PBE+D3(BJ) run on WMoS4 in Pmma, sheet, 4 layers finished: nearest-neighbor distance averaged over all atoms = 2.403 angstrom, thickness between the outermost atoms = 21.45 angstrom, average interlayer spacing = 6.103 angstrom
GGA-PBEsol run on GeSiO4 in C2221, (110) surface, 15.0 Å film finished: nearest-neighbor distance averaged over all atoms = 1.646 angstrom, film thickness measured between the outermost atomic centers = 13.89 angstrom, minimum nearest-neighbour distance = 1.604 angstrom
GGA-PBEsol run on SnSi₃CGe₃ in Cm, (010) surface, 7.7 Å thick finished: nearest-neighbor distance averaged over all atoms = 2.160 angstrom, film thickness measured between the outermost atomic centers = 6.990 angstrom, minimum nearest-neighbour distance = 1.790 angstrom
PBE+D3(BJ) run on CdCl2-type nickel iodide, ultrathin sheet, N = 2 layers (remark: not the ground state) finished: nearest-neighbor distance averaged over all atoms = 2.713 angstrom, thickness between the outermost atoms = 9.523 angstrom, average interlayer spacing = 6.494 angstrom
PBE+D3(BJ) run on 3R-tungsten disulfide, ultrathin sheet, N = 4 layers finished: nearest-neighbor distance averaged over all atoms = 2.409 angstrom, thickness between the outermost atoms = 21.33 angstrom, average interlayer spacing = 6.058 angstrom
GGA-PBE run on nickel monoaluminide, (110) thin film, ≈12 Å thick, Al → Fe substitution at the outermost Al sites finished: nearest-neighbor distance averaged over all atoms = 2.467 angstrom, thickness between the outermost atoms = 10.26 angstrom, separation between a replacement atom and the closest atom in the rest of the thin film = 2.490 angstrom
GGA-PBEsol run on MoNbN₂ in P6̄m2, (112̄0) surface, 8.8 Å thick finished: nearest-neighbor distance averaged over all atoms = 2.086 angstrom, film thickness measured between the outermost atomic centers = 7.299 angstrom, minimum nearest-neighbour distance = 2.017 angstrom
LDA run on NiTiGe in Pnma, (100) surface, 9.2 Å thick finished: nearest-neighbor distance averaged over all atoms = 2.331 angstrom, film thickness measured between the outermost atomic centers = 8.285 angstrom, minimum nearest-neighbour distance = 2.237 angstrom
GGA-PBE run on Co₃LiNa₂O₆ in C2/m, (100) surface, 12.6 Å thick finished: nearest-neighbor distance averaged over all atoms = 1.981 angstrom, film thickness measured between the outermost atomic centers = 10.95 angstrom, minimum nearest-neighbour distance = 1.844 angstrom
PBE+D3(BJ) run on iridium ditelluride in P3̄m1, ultrathin sheet, N = 3 layers finished: nearest-neighbor distance averaged over all atoms = 2.657 angstrom, thickness between the outermost atoms = 13.53 angstrom, average interlayer spacing = 5.349 angstrom
GGA-PBE run on Au₂Sc in I4/mmm, (001) surface, 17.6 Å thick finished: nearest-neighbor distance averaged over all atoms = 2.906 angstrom, film thickness measured between the outermost atomic centers = 16.19 angstrom, minimum nearest-neighbour distance = 2.896 angstrom
PBE+D3(BJ) run on 1T-HfSe2 in P-3m1, sheet, 1 layer finished: nearest-neighbor distance averaged over all atoms = 2.675 angstrom, thickness between the outermost atoms = 3.170 angstrom, lattice constant a = 3.733 angstrom
LDA run on HfSnS₃ in Pnma, (010) surface, 7.4 Å thick finished: nearest-neighbor distance averaged over all atoms = 2.404 angstrom, film thickness measured between the outermost atomic centers = 6.820 angstrom, minimum nearest-neighbour distance = 2.341 angstrom
r²SCAN run on ordered Sc₀.₈In₀.₂N in Immm, (010) surface, 9.0 Å thick finished: nearest-neighbor distance averaged over all atoms = 2.217 angstrom, film thickness measured between the outermost atomic centers = 6.893 angstrom, minimum nearest-neighbour distance = 2.183 angstrom
GGA-PBE run on molybdenum, (001) surface, 7.9 Å thick finished: nearest-neighbor distance averaged over all atoms = 2.659 angstrom, film thickness measured between the outermost atomic centers = 6.021 angstrom, minimum nearest-neighbour distance = 2.635 angstrom
r²SCAN run on GaAl₂Li₃O₆ in C2/m, (010) surface, 12.8 Å thick finished: nearest-neighbor distance averaged over all atoms = 1.908 angstrom, film thickness measured between the outermost atomic centers = 11.43 angstrom, minimum nearest-neighbour distance = 1.757 angstrom
GGA-PBEsol run on copper, (001) thin film, ≈11 Å thick, Cu → Au substitution at the outermost Cu sites finished: nearest-neighbor distance averaged over all atoms = 2.524 angstrom, thickness between the outermost atoms = 9.463 angstrom, separation between a replacement atom and the closest atom in the rest of the thin film = 2.728 angstrom
GGA-PBE run on ZnMg₂O₃ in Immm, (001) surface, 4.5 Å thick finished: nearest-neighbor distance averaged over all atoms = 2.096 angstrom, film thickness measured between the outermost atomic centers = 3.011 angstrom, minimum nearest-neighbour distance = 2.055 angstrom
GGA-PBE run on anatase hafnium oxide, (110) surface, 7.1 Å thick finished: nearest-neighbor distance averaged over all atoms = 2.003 angstrom, film thickness measured between the outermost atomic centers = 5.912 angstrom, minimum nearest-neighbour distance = 1.947 angstrom
GGA-PBE run on Pt₄CrV in C2/m, (100) surface, 8.4 Å thick (remark: not the ground state) finished: nearest-neighbor distance averaged over all atoms = 2.645 angstrom, film thickness measured between the outermost atomic centers = 7.106 angstrom, minimum nearest-neighbour distance = 2.619 angstrom
GGA-PBEsol run on Nb₂ScYSe₁₂, ultrathin sheet finished: nearest-neighbor distance averaged over all atoms = 2.563 angstrom, thickness between the outermost atoms = 6.641 angstrom, lattice constant a = 7.097 angstrom, unit cell dimension b = 10.48 angstrom, average bond length from Y to its 8 closest atoms = 2.856 angstrom, average bond length from Sc to its 8 closest atoms = 2.763 angstrom
GGA-PBE run on PtPdNi2 in Pmmm, (110) surface, 4.3 Å film finished: nearest-neighbor distance averaged over all atoms = 2.567 angstrom, film thickness measured between the outermost atomic centers = 2.284 angstrom, minimum nearest-neighbour distance = 2.534 angstrom
GGA-PBEsol run on ordered Ta₀.₅Nb₀.₅Sb in Imm2, (010) surface, 7.4 Å thick finished: nearest-neighbor distance averaged over all atoms = 2.750 angstrom, film thickness measured between the outermost atomic centers = 6.043 angstrom, minimum nearest-neighbour distance = 2.626 angstrom
GGA-PBEsol run on ZnSiN2 in P3m1, (11-20) surface, 7.6 Å film finished: nearest-neighbor distance averaged over all atoms = 1.765 angstrom, film thickness measured between the outermost atomic centers = 6.673 angstrom, minimum nearest-neighbour distance = 1.638 angstrom